Computed values

Calculations on a C atom (bonded to 3 H and Si; one of 6 alike) of intact adsorbed SiMe3(NHSiMe3) on adsorbate-free Ru(0001) (surface coverage 0.99 nm⁻²) with PBEsol ΔSCF on r2SCAN+rVV10 geometries (remark: its lab check passed, but had no case like this; at best metastable, as a reacted form is lower; the hole is probably overscreened in this small cell; a charge-transfer final state, so the main line may lie higher) yield a core-level C 1s binding energy (from the Fermi level, calibrated to one measured line) of 284.53 eV.

Calculations on a C atom (in CH3; bonded to 3 H, and to Si of the surface) of reacted AlMe3 (split into C2H6Al (on O) and CH3 (on Si)) on a-SiO2 with OH coverage of 4.1 nm⁻² (surface coverage 0.69 nm⁻²) with PBEsol ΔSCF on r2SCAN+rVV10 geometries (remark: its lab check passed, but had no case like this; one small patch, and a learned potential made the glass; the surface is metastable, as it has a lower form; other products may be lower) yield a core-level C 1s binding energy (from the vacuum level of the adsorbate-free surface, calibrated to one measured line) of 290.60 eV.

With r2SCAN ΔSCF on r2SCAN+rVV10 geometries, we obtain for a C atom (bonded to H and 2 C; one of 5 alike) of intact adsorbed aniline on (110) surface of molybdenum with a 2×1 superstructure of oxygen in threefold hollows at half-monolayer coverage (surface coverage 0.89 nm⁻²) (remark: its lab check passed, but had no case like this) a core-level C 1s binding energy (from the Fermi level, calibrated to one measured line) of 284.43 eV.

With HSE06 ΔSCF on r2SCAN+rVV10 geometries, we obtain for a C atom (bonded to 3 F and C; one of 2 alike) of intact adsorbed hexafluoroacetylacetone (enol) on a-Al2O3 with OH coverage of 7.2 nm⁻² (surface coverage 0.90 nm⁻²) (remark: its lab check passed, but had no case like this; one small patch, and a learned potential made the glass; the surface is metastable, as it has a lower form; less sure, as electrons probably drifted into a level that the hole pulls down) a core-level C 1s binding energy (from the vacuum level of the adsorbate-free surface, calibrated to one measured line) of 298.29 eV.

Calculations on a C atom (bonded to O and 2 C, and to O of the surface) of intact adsorbed hexafluoroacetylacetone (enol) on bare monoclinic ZrO2(-111) (coverage 0.75 per nm²) with r2SCAN ΔSCF on r2SCAN+rVV10 geometries (remark: its lab check passed, but had no case like this; at best metastable, as a reacted form is lower) yield a core-level C 1s binding energy (from the vacuum level of the adsorbate-free surface, calibrated to one measured line) of 293.77 eV.

Calculations on a C atom (in C9H24HfN3; bonded to 3 H and C; one of 3 alike) of the adsorbed product of the step Si-H* + Hf(NEtMe)4 → Si-Hf(NEtMe)3* + HNEtMe on Si(111) surface with each outermost Si atom capped by one H atom (surface coverage 0.87 nm⁻²) with PBEsol ΔSCF on r2SCAN+rVV10 geometries (remark: its lab check passed, but had no case like this; the product may have lower forms) yield a core-level C 1s binding energy (from the vacuum level of the adsorbate-free surface, calibrated to one measured line) of 289.80 eV.

Calculations on a C atom (bonded to 2 H, O and C; one of 4 alike) of intact adsorbed Hf(OEt)4 on (0001) face of beta-Si3N4 bearing 6.0 NH2 and 6.0 NH species per square nanometre (surface coverage 0.67 nm⁻²) with r2SCAN ΔSCF on r2SCAN+rVV10 geometries (remark: its lab check passed, but had no case like this) yield a core-level C 1s binding energy (from the vacuum level of the adsorbate-free surface, calibrated to one measured line) of 290.41 eV.

Calculations on a C atom (in C6H18N3Zr; bonded to 3 H and N; one of 6 alike) of the adsorbed product of the step O-H* + Zr(NMe2)4 → O-Zr(NMe2)3* + HNMe2 on hydroxyl-covered monoclinic HfO2(-111) with OH densities of 2.3 nm⁻² (terminal) and 2.3 nm⁻² (bridging) (surface coverage 0.76 nm⁻²) with HSE06 ΔSCF on r2SCAN+rVV10 geometries (remark: its lab check passed, but had no case like this; the product may have lower forms) yield a core-level C 1s binding energy (from the vacuum level of the adsorbate-free surface, calibrated to one measured line) of 290.74 eV.

Calculations on a C atom (bonded to 2 N and C) of gaseous N,N'-di-tert-butylacetamidine (HtBu-amd) (isolated molecule) with r2SCAN ΔSCF on r2SCAN+rVV10 geometries yield a core-level C 1s binding energy (from the vacuum level, calibrated to one measured line) of 291.88 eV, a core-level C 1s binding-energy shift (relative to C bonded to 4 H in gaseous CH4) of 1.04 eV, an initial-state part of the C 1s shift (relative to C bonded to 4 H in gaseous CH4) of 2.32 eV and a final-state (screening) part of the C 1s shift (relative to C bonded to 4 H in gaseous CH4) of -1.28 eV.

With r2SCAN ΔSCF on r2SCAN+rVV10 geometries, we obtain for a C atom (bonded to O and W; one of 4 alike) of intact adsorbed W(CO)6 on adsorbate-free Cu(111) (surface coverage 1.14 nm⁻²) (remark: its lab check passed, but had no case like this; at best metastable, as a reacted form is lower) a core-level C 1s binding energy (from the Fermi level, calibrated to one measured line) of 286.31 eV.

Calculations on a C atom (in C6H15InN; bonded to 2 H, N and C) of reacted (3-dimethylaminopropyl)dimethylindium (split into C6H15InN (on O) and CH3 (on In)) on bare a-InGaZnO4 (surface coverage 0.86 nm⁻²) with HSE06 ΔSCF on r2SCAN+rVV10 geometries (remark: its lab check passed, but had no case like this; one small patch, and a learned potential made the glass; other products may be lower) yield a core-level C 1s binding energy (from the vacuum level of the adsorbate-free surface, calibrated to one measured line) of 291.54 eV.

Calculations on a C atom (in C2H6Al; bonded to 3 H and Al) of reacted AlMe3 (split into C2H6Al (on Al and N) and CH3 (on Al)) on clean AlN(10-10) surface (surface coverage 1.08 nm⁻²) with HSE06 ΔSCF on r2SCAN+rVV10 geometries (remark: its lab check passed, but had no case like this; other products may be lower) yield a core-level C 1s binding energy (from the vacuum level of the adsorbate-free surface, calibrated to one measured line) of 288.68 eV.

Calculations on a C atom (bonded to 3 H and C; one of 6 alike) of gaseous bis(tert-butylamino)silane (SiH2(NHtBu)2) (isolated-molecule calculation) with r2SCAN ΔSCF on r2SCAN+rVV10 geometries yield a core-level C 1s binding energy (from the vacuum level, calibrated to one measured line) of 290.15 eV, a core-level C 1s binding-energy shift (relative to C bonded to 4 H in gaseous CH4) of -0.69 eV, an initial-state part of the C 1s shift (relative to C bonded to 4 H in gaseous CH4) of 0.16 eV and a final-state (screening) part of the C 1s shift (relative to C bonded to 4 H in gaseous CH4) of -0.85 eV.

With RPBE ΔSCF on r2SCAN+rVV10 geometries, we obtain for a C atom (bonded to 2 H and 2 C; C-C 1.52 Å) of gaseous butylphosphonic acid (BuPO3H2) (isolated molecule) a core-level C 1s binding energy (from the vacuum level, calibrated to one measured line) of 290.66 eV and a core-level C 1s binding-energy shift (relative to C bonded to 4 H in gaseous CH4) of -0.18 eV.

Calculations on a C atom (bonded to 3 H and Ga, and to Ru of the surface; one of 2 alike) of intact adsorbed GaMe3 on clean RuAl(110) surface (surface coverage 1.00 nm⁻²) with PBEsol ΔSCF on r2SCAN+rVV10 geometries (remark: its lab check passed, but had no case like this; at best metastable, as a reacted form is lower) yield a core-level C 1s binding energy (from the Fermi level, calibrated to one measured line) of 283.45 eV.

Calculations on a C atom (in C9H17N2Zr; bonded to H, 2 C and Zr; one of 5 alike) of the adsorbed product of the step O-H* + ZrCp(NMe2)3 → O-Zr(C5H5)(NMe2)2* + HNMe2 on hydroxylated (0001) surface of hexagonal La2O3 with 10.0 OH groups per nm² (surface coverage 0.83 nm⁻²) with r2SCAN ΔSCF on r2SCAN+rVV10 geometries (remark: its lab check passed, but had no case like this; one of several forms of this termination; the surface is metastable, as it has a lower form; the product may have lower forms; a little less sure, as it converged slowly) yield a core-level C 1s binding energy (from the vacuum level of the adsorbate-free surface, calibrated to one measured line) of 288.42 eV.

Calculations on a C atom (bonded to 2 O, and to Si of the surface) of intact adsorbed CO2 on clean NiSi(010) (Pnma setting, b the shortest axis) (surface coverage 0.89 nm⁻²) with RPBE ΔSCF on r2SCAN+rVV10 geometries (remark: its lab check passed, but had no case like this; the thin slab distorts; the surface is metastable, as it has a lower form) yield a core-level C 1s binding energy (from the Fermi level, calibrated to one measured line) of 286.41 eV.